Crystal & Symmetry & Theory & Remark & Result \\
\hline
HgCd2Se2S & Cmc21 & r2SCAN+rVV10 and r2SCAN & signs depend on the cell's orientation & piezoelectric charge constant (d15) -15.0 pC/N; piezoelectric charge constant (d24) -16.6 pC/N; piezoelectric charge constant (d31) -5.8 pC/N; piezoelectric charge constant (d32) -7.0 pC/N; piezoelectric charge constant (d33) 11.4 pC/N \\
La3Bi5O12 & I-43m & r²SCAN & signs depend on the cell's orientation & piezoelectric charge constant (d14) 1.1 pC/N \\
ZnBeGe₂N₄ & I4̄ & r²SCAN & signs depend on the cell's orientation & piezoelectric charge constant (d14) -0.6 pC/N; piezoelectric charge constant (d15) 0.6 pC/N; piezoelectric charge constant (d31) 0.4 pC/N; piezoelectric charge constant (d36) -1.1 pC/N \\
ThPtSn & F4̄3m & r²SCAN & signs depend on the cell's orientation & piezoelectric charge constant (d14) 13.3 pC/N \\